Formula & Symmetry & Method & Debye temperature (elastic) [K] & experimental value \\
\hline
PtAu & P-6m2 & SevenNet-l3i5 (machine-learned potential) & 198.2 & - \\
SrZrO3 & P4/mbm & MACE-MPA-0 (machine-learned potential) & 554.5 & - \\
rock-salt indium nitride & - & PET-OMat-S (machine-learned potential) & 466.5 & InN (wurtzite, P63mc): Debye temperature 660 K (calorimetric, calorimetry) \\
CaGe2 & P-3m1 & MACE-MPA-0 (machine-learned potential) & 290.3 & - \\